Computed values

monoclinic HfO2, Br diffusing interstitially, singly positive / DFT (r2SCAN) / 2D migration barrier in the (1 0 0) plane: 1.71 eV / activation barrier for 3D migration (upper bound): 2.17 eV